PBE0-D3(BJ) on r2SCAN+rVV10 geometries run on amorphous SiOCN containing 11 atomic percent hydrogen (modeled as Si40O40N18C10H14), reaction Si-O + H2 → Si-H + H-O of one molecule with one Si-O bond, at one 1.66 Å bond picked for a low product, with the attacked Si bonded to 2 O, 1 N and 1 C, and the leaving O to 2 Si at an angle of 172° to the bond (remark: the glass is a bond-switching model) finished: calculated gap of the cell at Γ (before the molecule comes) = 6.46 eV, calculated gap of the cell at Γ (with the molecule beside it, before it reacts) = 6.49 eV, calculated gap of the cell at Γ (at the transition state) = 6.51 eV, calculated gap of the cell at Γ (in the product) = 6.60 eV
LC-ωPBE-D3(BJ)/SMD//B3LYP-D4 run on the aqueous reaction H2O + SiF(OH)(OSiH3)2 → HF + Si(OH)2(OSiH3)2, undissociated molecules at 1 mol/L in pure water, no explicit solvent (remark: checked against only a few measurements; the continuum hydrates HF too weakly) finished: Gibbs energy of reaction at 25 °C = 29.9 kJ/mol
RPBE + a wind-force scattering model run on molybdenum (Im-3m, #229), hop of a single Fe impurity into an adjacent Mo vacancy, migration path of 2.73 Å, initial-to-final site vector (0.5, 0.5, 0.5) in crystal coordinates (remark: the same calculation in r2SCAN missed its lab check; the calculated sign isn't robust; its sign is often wrong in transition metals) finished: electron-wind coefficient K, the wind's effective charge times the resistivity (negative if pushed along the electron flow) (current along the jump) = -21 μΩ cm
a collision-limit estimate on PBE0-D3(BJ) run on the gas-phase reaction [InH2(NEt2)]2 → 2 InH2(NEt2) (remark: not checked against measurements) finished: log10 of an upper bound on the high-pressure rate constant in s⁻¹ (200 °C) = -0.4, log10 of an upper bound on the high-pressure rate constant in s⁻¹ (300 °C) = 3.3, log10 of an upper bound on the high-pressure rate constant in s⁻¹ (400 °C) = 5.9
r2SCAN with semicore states run on amorphous In-Ga-Zn oxide (In:Ga:Zn = 4:1:1), O atom (bonded to 4 In at 2.11 to 2.33 Å), defect-free, quenched sample 3 (remark: such values missed their lab check; a learned potential made the glass) finished: quadrupole coupling C_Q of ¹⁷O = -1.79 MHz
HSE06 on r2SCAN geometries run on amorphous indium gallium zinc oxide with an atomic ratio of In:Ga:Zn = 5:1:3, In atom (bonded to 5 O; 2.60 Å from the defect) at interstitial H (charge +1; as a hydroxyl; nearest metals In at 2.6 Å, Zn at 2.6 Å, In at 2.6 Å, In at 2.6 Å and In at 2.7 Å) (remark: such values missed their lab check, which had only other elements; a learned potential made the glass) finished: quadrupole coupling C_Q of ¹¹⁵In = -189 MHz
r2SCAN + Boltzmann transport with electron-phonon scattering run on CsCl-type ruthenium monosilicide (remark: this method missed its lab check) finished: phonon-limited resistivity at 295 K = 4.29 μΩ cm, electron mean free path at 295 K, as ρλ over the phonon-limited resistivity = 41.0 nm
ωB97X-V run on the transition state of the gas-phase silylation WOCl4 + SiH4 → WO(SiH3)Cl3 + HCl, singlet path finished: magnitude of the imaginary frequency = 877 cm-1, W-H distance (additional bond between the two reactants) = 2.00 Å, W-H Mayer bond order (additional bond between the two reactants) = 0.20, total Hirshfeld charge on the first reactant's atoms = -0.10 e